1. SrSnTe2 (space group Cm): DFT-HSE06 average nearest-neighbor distance at the 6-coordinate Te site 3.310 angstrom
2. Na2ScSbTe4 (space group P2/m): DFT-r2SCAN average nearest-neighbor distance at the 6-coordinate Te site 3.130 angstrom